W2SiGe in P2/m; r²SCAN; density of states within about 0.2 eV of the Fermi level 0.607 states/eV per atom; mean Fermi velocity 6.975 10⁵ m/s